DFT results

At the r2SCAN level, ordered Rb₀.₅Li₀.₅Br(001) surface in #71 (t_film = 7.7 Å) shows a surface energy γ of 0.2 J/m2. According to r2SCAN+D3(BJ)-ATM+SOC, a substitutional bromine impurity at the sulfur site in a sheet of YSI (substituted fraction x = 1/12) (remark: doubtful: it includes the strain energy of another functional's geometry) has a substitution energy of 1.6 eV. At the rSCAN level, a neutral native carbon interstitial in Hf₄BC₃ in #221 (32 atoms per supercell, pure elements as reference) (remark: doubtful: it includes the strain energy of another functional's geometry) shows a formation energy E_f of 0.6 eV. At the rev-vdW-DF2 level, Zr₂TaSe₅Te in #8 shows a near-Fermi-level density of states (DOS, window half-width ≈ 0.4 eV) of 0.400 states/eV per atom. According to SevenNet-l3i5 (machine-learned potential), Y₄PdCu₂Zn in #166 has a ΔEf of -0.4 eV per atom. At the rev-vdW-DF2 level, Zn substituting for Pt in BaPt4Ge12 in Im-3 (1 in 8) shows a near-Fermi-level density of states (DOS, window half-width ≈ 0.4 eV) of 0.480 states/eV per atom. According to r2SCAN+rVV10, ordered Al₁.₅In₀.₅B₂Sb₃As in #8 has a V/N of 23 Å³ per atom. According to r2SCAN, a neutral Ir-on-Sn antisite in TiMnIrSn in F-43m (32-atom cell) has an average outward relaxation of the first-neighbor shell around the defect of -0.019 angstrom and a largest displacement magnitude among host-lattice atoms of 0.155 angstrom. According to r2SCAN, Cr₂Pd₂C in #166 has a cell length a of 2.796 angstrom, a lattice parameter c of 25.98 angstrom, a volumetric mass density of 9.309 g/cm3, a mean nearest-neighbour distance of 2.223 angstrom and a shortest interatomic distance of 1.938 angstrom. At the PET-OMat-S (machine-learned potential) level, MnPt₇Si₂ in #139 (remark: not the ground state) shows a C44 of 72.04 GPa, a Voigt-Reuss-Hill Poisson ratio ν_VRH of 0.334, an isotropic aggregate VP of 4.344 km s⁻¹, an aggregate shear-wave velocity VS of 2.169 km s⁻¹ and a Debye temperature from elastic constants of 290.3 K. According to HSE06, a substitutional gold impurity at the magnesium site (site 3 of 3) in ordered BaMg₂Sn₁.₅Ge₀.₅ in #21 (substituted fraction x = 1/12) has a substitution energy of -0.1 eV. According to PBEsol, a (101̄0)-oriented slab of Ca₆AuSb₂ (ca. 14 Å thick, in the ordered crystal's own setting, outermost Ca sites occupied by La) has a mean nearest-neighbour distance of 3.122 angstrom, a vertical distance between the top and bottom atoms of 12.55 angstrom and a distance from a substituent to the closest unsubstituted atom of the slab of 3.134 angstrom.